DFT results

r2SCAN+rVV10 run on shorted FeCAP made of (001)-oriented Pca21 Hf0.5Zr0.5O2 and (100)-oriented, oxygen-terminated RuO2 electrodes, 8 cation planes thick, ordered alloy, rutile RuO2 strained to fit the film, abrupt single-domain model, polarization counted from cubic fluorite, with 1/2 O removed for each outermost cation at its top interface, polarized toward the top interface, polarity named as it started, at the interface that the polarization points away from (remark: not checked against measurements; the film didn't stay uniform, so its phase and any polarization are only the starting ones; the relaxation didn't fully converge; an electrode reconstructed; the film reconstructed here) finished: areal density of contacts between hafnium in the film and oxygen in the electrode = 6.3 per nm², shortest contact distance between film Hf and electrode O atoms = 2.05 Å, average Hf(film)–O(electrode) bond length = 2.20 Å, areal density of contacts between zirconium in the film and ruthenium in the electrode = 7.6 per nm², shortest contact distance between film Zr and electrode Ru atoms = 2.94 Å, average Zr(film)–Ru(electrode) bond length = 3.29 Å
PBE0-D3(BJ)/SMD//B3LYP-D4 run on reaction H2O + Sn(OH)3(NHSnF3) → Sn(OH)3(NH2) + SnF3(OH) in aqueous solution, 1 M in pure H2O, no dissociation, no explicit solvent waters (remark: checked against only a few measurements) finished: free-energy change ΔG from reactants to products at 25 °C = -6.3 kJ mol⁻¹
transition-state theory with Eckart tunneling on ωB97M-V//ωB97X-D3(BJ) (ωB97X-V for some structures) run on silyl-transfer reaction MoI4 + SiHCl3 → Mo(SiCl3)I3 + HI in the gas phase (remark: not checked against measurements) finished: log10 of the reaction efficiency k/k_coll at 100 °C in the high-pressure limit = -23.7, log10 of the reaction efficiency k/k_coll at 200 °C in the high-pressure limit = -19.7, log10 of the reaction efficiency k/k_coll at 300 °C in the high-pressure limit = -17.1, log10 of the reaction efficiency k/k_coll at 400 °C in the high-pressure limit = -15.3
r2SCAN+rVV10 run on otherwise pristine GaP(110) surface, reaction SH* → S* + H* (decomposition of an adsorbed fragment; the group's H moves to a surface P atom that is three or more bonds from its site, and its S atom bonds to a surface Ga atom that is two bonds from its site) at two bonded surface atoms (Ga-SH and P-H), computational cell spanning 1.25 nm^2 finished: Δμz (outward), adsorbed-product state minus pre-step surface = -0.06 e Å